DFT results

According to optB88-vdW, a (11-20) thin film of LaIrZn (about 11 Å thick, with Ru for the outermost Ir) has a work function of 2.86 eV.
According to DFT (PBEsol), a (110) thin film of Sr2Ir (about 8 Å thick, with Co for the outermost Ir) has a work function of 2.78 eV.
According to TM, a (010) thin film of MgIn3Sn2 (about 14 Å thick (on the ordered crystal's own axes)) has a work function of 4.11 eV.
According to HISS, a (010) film of HfCo6Zn5 (about 12 Å thick ({110} on the underlying cubic axes), with In for the outermost Zn) (remark: doubtful) has a work function of 4.15 eV.